* the reaction CHOH* → HCO* + H* on Mo(321): harmonic transition-state theory on rev-vdW-DF2 (remark: this method missed its lab check on barriers) log10 of the forward rate constant in s⁻¹ (200 °C) 10.2, log10 of the forward rate constant in s⁻¹ (300 °C) 10.8, log10 of the forward rate constant in s⁻¹ (400 °C) 11.1, log10 of the backward rate constant in s⁻¹ (300 °C, per site at unit coverages) -3.4
* 180° polarization domain wall on (21-30) in wurtzite-structure SiC, an IDB* with a kink every 2½ cells, whose step moves those kinks, at +4% biaxial strain across the polar axis: LDA on r2SCAN+rVV10 geometries (remark: not checked against measurements) wall energy 444.3 mJ/m², barrier for the whole wall to move one step 309.0 mJ/m²